1. B4P2AsSb (P-4m2): PBEsol electron effective mass 0.30 m_0
2. ScYCO (P63mc): HSE06 electron effective mass 0.76 m_0
3. cadmium mercury zinc selenide (CdHgZn3Se5) (Imm2): r²SCAN electron effective mass 0.09 m_0
4. ScAs3Se4Te2 (Cm): rVV10 (remark: doubtful: the gap is so narrow that the bands may be inverted) electron effective mass 0.26 m_0
5. SrBaTeBr2 (P2/m): r2SCAN+D3(BJ) (remark: doubtful) electron effective mass 0.58 m_0
6. AgYSrS2Se (Cmcm): r2SCAN+rVV10+SOC electron effective mass 0.82 m_0
7. PbRbSbBr2Cl4 (C2): r²SCAN electron effective mass 0.78 m_0
8. LuBa2O3Cl (P4/nmm): PBEsol electron effective mass 0.63 m_0
9. barium tantalum selenide (BaTa2Se6) (P-31m): v2-sregTM (remark: doubtful) electron effective mass 0.73 m_0
10. lutetium cobalt hydride (LuCoH6) (R-3m): r²SCAN electron effective mass 0.65 m_0
11. gallium aluminum indium phosphide (Ga2AlIn4P7) (Imm2): r²SCAN electron effective mass 0.11 m_0
12. Ca3Ba3Se5S (Cm): PBEsol (remark: doubtful) electron effective mass 0.39 m_0
13. Al4SeS3Cl4 (P3m1): LDA (remark: doubtful) electron effective mass 0.36 m_0
14. silver yttrium telluride (AgYTe2) (R3m): HSE06 electron effective mass 2.04 m_0
15. Ca4Te3O (Pm-3m): HSE06 electron effective mass 0.35 m_0
16. KGeSb (P63mc): HISS (remark: doubtful) electron effective mass 0.09 m_0
17. MgKSbCl6 (P312): LMBJ (remark: doubtful) electron effective mass 2.86 m_0
18. calcium magnesium selenide (CaMgSe2) (R3m): PBEsol electron effective mass 0.73 m_0
19. Na2SrPbCl6 (R3): MVS electron effective mass 1.30 m_0
20. CuCd2As2O8 (P-1): PBEsol (remark: doubtful) electron effective mass 3.36 m_0
21. Cd2Zn2SeS3 (P1): OFR2 electron effective mass 0.13 m_0
22. Ag4SSe (P4mm): SCAN+rVV10 electron effective mass 0.18 m_0
23. As2SnSe5 (P1): optB88-vdW electron effective mass 0.53 m_0
24. cadmium zinc sulfide (Cd4Zn3S7) (R3m): r²SCAN electron effective mass 0.17 m_0